Computed values

Calculations on N substituting for O in a stack of amorphous Al₂O₃ sandwiched between TaN(001) electrodes, with 4.8 nm⁻² of excess O (in a-Al₂O₃, 8.8 Å from the outermost atomic plane of the electrode at interface 1, coordinated by 3 Al, 8.0×10¹³ cm⁻²) with LAK (remark: one site in one model) yield an equilibrium defect charge state at the electrode's Fermi level of -1 e, a defect-to-electrode electron transfer (Bader charge analysis) of -0.40 and a qB(N), the net Bader charge of -2.45 e.